amorphous Ga-Zn oxide (Ga:Zn = 1:5), O atom (neighbours Ga at 1.85 Å (which has 4 O), Zn at 1.91 Å (3 O), Zn at 1.99 Å (4 O); 3.46 Å from the defect) at an O vacancy holding one H (charge 0; as H on metal; the missing O was bonded to 4 Zn; nearest metals Zn at 1.9 Å, Zn at 1.9 Å, Zn at 2.2 Å, Zn at 2.7 Å and Zn at 2.9 Å) | HSE06 on r²SCAN geometries (remark: a learned potential made the glass; it may ionize in a larger cell; this form is never the stable one in HSE06) | net s spin on the atom (in its PAW sphere): 0.010 electrons | net p spin on the atom (in its PAW sphere): 0.074 electrons
hydroxylated m-HfO2(-111) with terminal and bridging OH coverages of 2.3 and 2.3 nm⁻², O atom (in C8H10O2Ru; bonded to C) of the adsorbed product of the step Ru(dmbd)(CO)3 → Ru(dmbd)(CO)2* + CO (dmbd = 2,3-dimethylbutadiene), 0.76 nm⁻² coverage | r²SCAN ΔSCF on r²SCAN+rVV10 geometries (remark: its lab check passed, but had no case like this; the product may have lower forms) | core-level O 1s binding energy (from the vacuum level of the adsorbate-free surface, calibrated to one measured line): 538.16 eV | core-level O 1s binding-energy shift (relative to the substrate's own line): 2.96 eV | initial-state part of the O 1s shift (relative to the substrate's own line): 2.13 eV | final-state (screening) part of the O 1s shift (relative to the substrate's own line): 0.83 eV
trifluoroacetylacetone (enol) adsorbed on Si(111), with one H on each top Si atom, non-dissociative adsorption, θ = 0.87 nm⁻² | HSE06-D3//r²SCAN+rVV10 (remark: not checked against measurements; at best metastable, as a reacted form is lower in r2SCAN+rVV10) | adsorption energy (negative if bound): -0.42 eV
the reaction WO(CH3)Cl3* + H* → WOCl3* + CH4* on W(110) | rev-vdW-DF2 (remark: the barrier may be far too high, as the path may not begin at the reactant's lowest pose) | W-C distance in the transition state (breaking bond): 2.32 Å | C-H distance in the transition state (forming bond): 1.57 Å | magnitude of the transition state's imaginary frequency (rigid slab): 894 cm-1 | net Bader charge on the adsorbate in the transition state: -1.77 e | zero-point correction to the forward barrier: 0.02 eV